Calculations on 80 nm-grained copper with Σ5(310) coincidence site lattice boundaries and an addition of 0.16% zirconium with our DFT code (PBE) with saddles yield a self-diffusion activation energy in the solute-covered boundary of 1.35 eV, a solute concentration in the grain interior of 0.016 at%, a segregation energy (E_segr) of -1.63 eV and a log10 TTF (hours) of 6.35. With DFT (PBE), we obtain for 30 nm-grained copper with Σ5(310) coincidence site lattice boundaries and an addition of 0.41% zirconium a self-diffusion activation energy in the solute-covered boundary of 1.36 eV and a segregation energy (E_segr) of -1.80 eV. Calculations on 200 nm-grained aluminum with Σ5(310) coincidence site lattice boundaries and an addition of 0.08% yttrium with VASP (PBEsol) with Borisov's relation yield a self-diffusion activation energy in the solute-covered boundary of 1.30 eV, a segregation energy (E_segr) of -1.34 eV and a log10 TTF (hours) of 3.61. Calculations on 0.12% In-doped Cu with 150 nm grains and Σ5(100) twist GBs with VASP (PBEsol) with Borisov's relation yield a self-diffusion activation energy in the solute-covered boundary of 1.12 eV, a solute concentration in the grain interior of 0.073 at%, a segregation energy (E_segr) of -0.681 eV and a log10 TTF (hours) of 4.70. With DFT (PBE), we obtain for 60 nm-grained copper with Σ5(310) coincidence site lattice boundaries and an addition of 0.22% zirconium a self-diffusion activation energy in the solute-covered boundary of 1.36 eV and a segregation energy (E_segr) of -1.80 eV. Calculations on 120 nm-grained copper with Σ5(310) coincidence site lattice boundaries and an addition of 0.105% boron with DFT (PBE) yield a self-diffusion activation energy in the solute-covered boundary of 1.19 eV and a segregation energy (E_segr) of -1.33 eV. With DFT (PBE), we obtain for 0.072% B-doped Cu with 200 nm grains and Σ5(100) twist GBs a self-diffusion activation energy in the solute-covered boundary of 1.47 eV and a segregation energy (E_segr) of -1.63 eV.